First-principles data

Rb3Ca2NpO6 (space group C2/m) was studied in r2SCAN, where its absolute value of the spin moment μS at the Np site (SOC included) equals 1.70 Bohr magnetons and its spin contribution to the total magnetic moment with SOC equals 1.87 μB per formula unit.
MnPdPtIn (space group I-4m2, No. 119) was studied in r2SCAN, where its absolute value of the spin moment μS at the Mn site (SOC included) equals 4.18 Bohr magnetons.
Within r2SCAN, Ni5Ir (space group Cm, No. 8) is found to have an absolute value of the spin moment μS at the Ir site (SOC included) of 0.54 Bohr magnetons and a spin contribution to the total magnetic moment with SOC of 4.17 μB per formula unit.
Within r2SCAN, CrPdAu6 (space group P4/mmm, No. 123) is found to have an absolute value of the spin moment μS at the Cr site (SOC included) of 3.86 Bohr magnetons.
Within r2SCAN, VAu2Zn (space group P4/mmm, No. 123) is found to have an absolute value of the spin moment μS at the V site (SOC included) of 2.16 Bohr magnetons.
Within r2SCAN+rVV10, Fr4CuSb2Cl12 (space group C2/m, No. 12) is found to have an absolute value of the spin moment μS at the Cu site (SOC included) of 0.28 Bohr magnetons and a spin contribution to the total magnetic moment with SOC of 0.50 μB per formula unit.
HfTiAg (space group P4/nmm, No. 129) was studied in r2SCAN, where its absolute value of the spin moment μS at the Ti site (SOC included) equals 0.38 Bohr magnetons.
TiCoIrGa (space group F-43m, No. 216) was studied in r2SCAN, where its absolute value of the spin moment μS at the Co site (SOC included) equals 1.47 Bohr magnetons.
Within r2SCAN, Li2HgInF8 (space group I-4m2, No. 119) is found to have an absolute value of the spin moment μS at the Hg site (SOC included) of 0.32 Bohr magnetons.
Sc2CrAuC (space group P4/mmm, No. 123) was studied in r2SCAN, where its absolute value of the spin moment μS at the Cr site (SOC included) equals 2.21 Bohr magnetons, its absolute value of the spin moment μS at the C site (SOC included) equals 0.17 Bohr magnetons and its spin contribution to the total magnetic moment with SOC equals 2.40 μB per formula unit.
Pd7Pt (space group Fm-3m, No. 225) was studied in r2SCAN, where its absolute value of the spin moment μS at the Pd site (SOC included) equals 0.34 Bohr magnetons, its absolute value of the spin moment μS at the Pt site (SOC included) equals 0.32 Bohr magnetons and its spin contribution to the total magnetic moment with SOC equals 2.56 μB per formula unit.
Within r2SCAN+U, CoPtF6 (space group R-3, No. 148) is found to have an absolute value of the spin moment μS at the Co site (SOC included) of 2.64 Bohr magnetons and a spin contribution to the total magnetic moment with SOC of 2.99 μB per formula unit.
Within r2SCAN, La2FeIr4Ge3 (space group P-4m2, No. 115) is found to have an absolute value of the spin moment μS at the Fe site (SOC included) of 3.04 Bohr magnetons.
Within r2SCAN, Fe2NiIr (space group Cmmm, No. 65) is found to have an absolute value of the spin moment μS at the Fe site (SOC included) of 3.15 Bohr magnetons.
Within r2SCAN+U+rVV10, SrNi2Te3O8Cl2 (space group P2_1/c, No. 14) is found to have an absolute value of the spin moment μS at the Ni site (SOC included) of 1.69 Bohr magnetons.
Within r2SCAN, TlFe2S3 (space group P21/m) is found to have an absolute value of the spin moment μS at the Fe site (SOC included) of 3.06 Bohr magnetons.
Sc5HfZn6 (space group Cmmm, No. 65) was studied in r2SCAN, where its absolute value of the spin moment μS at the Hf site (SOC included) equals 0.27 Bohr magnetons and its spin contribution to the total magnetic moment with SOC equals 1.17 μB per formula unit.
GdBiO4 (space group C2/c, No. 15) was studied in r2SCAN, where its absolute value of the spin moment μS at the Gd site (SOC included) equals 6.83 Bohr magnetons.
Within r2SCAN, Ti2Ni2IrPdAl2 (space group P-4m2, No. 115) is found to have an absolute value of the spin moment μS at the Ni site (SOC included) of 0.45 Bohr magnetons.
Mg4MnTe4Se (space group I-4, No. 82) was studied in r2SCAN+rVV10, where its absolute value of the spin moment μS at the Mn site (SOC included) equals 4.39 Bohr magnetons.
Within r2SCAN, Cs3EuSb2O6 (space group P-3m1) is found to have an absolute value of the spin moment μS at the Eu site (SOC included) of 6.00 Bohr magnetons and a spin contribution to the total magnetic moment with SOC of 5.98 μB per formula unit.
Within r2SCAN, NpRu2 (space group Fd-3m, No. 227) is found to have an absolute value of the spin moment μS at the Np site (SOC included) of 3.30 Bohr magnetons, an absolute value of the spin moment μS at the Ru site (SOC included) of 0.78 Bohr magnetons and a spin contribution to the total magnetic moment with SOC of 2.17 μB per formula unit.
Within r2SCAN+rVV10, Nb3I7Cl (space group P3m1, No. 156) is found to have an absolute value of the spin moment μS at the Nb site (SOC included) of 0.17 Bohr magnetons.
PuAm2O6 (space group P-3m1) was studied in r2SCAN+U, where its absolute value of the spin moment μS at the Pu site (SOC included) equals 3.47 Bohr magnetons, its absolute value of the spin moment μS at the Am site (SOC included) equals 4.66 Bohr magnetons, its absolute value of the spin moment μS at the O site (SOC included) equals 0.10 Bohr magnetons and its spin contribution to the total magnetic moment with SOC equals 13.53 μB per formula unit.